formula	case	functional	remark	result
the reaction CH3N* → CH2N* + H* on Si/Ti-terminated C54-TiSi2(131) (axes a < b < c)	-	optB88-vdW//rev-vdW-DF2	not checked against measurements	reaction energy E_rxn, non-interacting separate adsorbates 0.36 eV
a-SiO2 surface at a coverage of 4.1 OH/nm²	band of the O-H stretch of hydrogen-bonded OH bonded to Si (the 2nd highest in wavenumber of 3 such; one mode per cell) at the reacting site before the step O-H* + O-SiMe2(NMe2)* → (O)2SiMe2* + HNMe2 (earlier: SiMe2(NMe2)2 binds at O-H and loses NMe2 as HNMe2), A_cell = 1.5 nm²	DFT (PBEsol)	not checked against measurements; one small patch, and a learned potential made the glass	IR intensity per cell from the dynamic dipole normal to the surface 0.7 km/mol